DFT results

| Compound | System | Method | Remark | Energy change from the stoichiometric interface (relative to N2 at 0 K, uncorrected) [eV per N added] |
|---|---|---|---|---|
| a shorted capacitor of wurtzite AlN (0001) between Ti-ended TiN(111) electrodes | 8 cation planes thick, rock-salt TiN strained to fit the film, abrupt single-domain model, with 1 N added for each outermost cation at its top interface, polarized toward the top interface | PBEsol with a finer k-mesh on r²SCAN+rVV10 geometries | not checked against measurements; includes any change in the interface's reconstruction | -2.56 |
| shorted metal-ferroelectric-metal structure of Pca2_1 Hf0.5Zr0.5O2(001) with Ta-terminated TaN(111) as top and bottom electrodes | 8 cation planes thick, ordered alloy, rock-salt TaN strained to fit the film, abrupt single-domain model, polarization counted from cubic fluorite, with 1/2 N added for each outermost cation at its top interface, polarized toward the top interface | spin-polarized r²SCAN+rVV10 on geometries relaxed without spin | not checked against measurements; an electrode reconstructed; the film became distorted at an interface; an electrode reconstructed in the reference capacitor; includes any change in the interface's reconstruction | -3.29 |